First-principles data

Within PBEsol, the (110) surface of La4Ag3Cu [#123] (13.1 Å film) (remark: doubtful) is found to have an electronic density of states near the Fermi level (within about 0.2 eV) of 1.047 states/eV per atom.
Within r2SCAN, the neutral point defect V_Si (site 4 of 9) in SnSi3 [#156] (36-atom cell, Si-rich) is found to have a formation energy of 3.55 eV.
Within PBEsol+D3(BJ), the (110) surface of LiHTe [#26] (3.7 Å film) is found to have an electron affinity χ of 2.11 eV.
Within optB86b-vdW, Sn4Ge6S2Te7Se [#6] is found to have an energy at which optical absorption first reaches 10 per micrometre of 0.896 eV, a reflectance at 589 nm of 73.74 %, an index of refraction at 589 nm of 4.059, an optical extinction coefficient at a wavelength of 589 nm of 6.019, an index of refraction at 193 nm of 1.011 and an optical extinction coefficient at a wavelength of 193 nm of 1.889.
Within PBEsol, the (010) surface of Mg4La2PtCu [#38] (10.8 Å film) is found to have a calculated band gap of 0.00 eV.
Within PBEsol, a thin film exposing the (311) face of YbAl3 (ytterbium trialuminide) (about 8 Å thick, with In for the outermost Al) (remark: doubtful) is found to have an electronic density of states near the Fermi level (within about 0.2 eV) of 0.916 states/eV per atom.
The neutral point defect V_B (site 1 of 2) in CaCr2B6 [#71] (27-atom cell) was studied in r2SCAN, where its mean radial shift ⟨Δr⟩ of the defect's first neighbours (negative if inward) equals 0.094 Å and its greatest distance moved by any host atom equals 0.199 Å.
The neutral point defect V_Se (site 2 of 6) in MgCd2Zn3Se6 [#156] (36-atom cell, from the pure elements) was studied in MACE-MPA-0 (machine-learned potential), where its formation energy equals 2.45 eV.
Within PBEsol, BaCaPb4 [#62] is found to have an enthalpy of formation of -0.42 eV/atom.
The (11-20) surface of RbK5As2 [#156] (8.7 Å film) was studied in HSEsol (remark: doubtful: it includes the strain energy of another functional's geometry), where its surface energy per unit area equals 0.27 J/m².
Within r2SCAN, the (11-20) surface of Hf2Ta2C3 [#160] (8.0 Å film) is found to have an electronic density of states near the Fermi level (within about 0.2 eV) of 0.572 states/eV per atom.
Ta5WRu6 [#71] was studied in r2SCAN-L, where its electronic density of states near the Fermi level (within about 0.4 eV) equals 0.540 states/eV per atom.
Within PBEsol, Ti3Pt2Ga [#123] is found to have an electronic density of states near the Fermi level (within about 0.4 eV) of 0.908 states/eV per atom.
Within HSE06, the point defect Au_Ni (16-fold site) in NbNi5 [#216] (5% Au) is found to have an electronic density of states near the Fermi level (within about 0.4 eV) of 0.464 states/eV per atom.
Sc5PAs4 [Immm] was studied in PBEsol, where its electronic density of states near the Fermi level (within about 0.4 eV) equals 0.156 states/eV per atom.
W2V2S5Te3 [#6] was studied in r2SCAN+D3(BJ), where its a equals 5.707 Å, its unit cell dimension b equals 3.287 Å, its c-axis lattice parameter equals 13.28 Å, its mass density equals 6.758 g/cm^3, its nearest-neighbor distance averaged over all atoms equals 2.441 Å and its conventional unit-cell parameter β equals 92.57 deg.